Crystal & Case & Method & Remark & Nuclear quadrupole coupling constant C_Q of ¹⁷O [MHz] \\
\hline
a-InGaZnO$_4$ & O atom (bonded to 1 In, 1 Ga and 2 Zn; 3.80 Å from the defect) at interstitial H (charge -1; as a hydroxyl; nearest metals Ga at 2.3 Å, Ga at 2.4 Å, Zn at 2.4 Å, In at 2.6 Å and Zn at 2.7 Å) & LAK on r²SCAN geometries & such values missed their lab check; a learned potential made the glass; it may ionize in a larger cell; metals trap two of the electrons, and in HSE06 such forms are almost never as stable as charge +1; includes a lasting rearrangement of the glass; the sign means little, as η is near 1 & -2.17 \\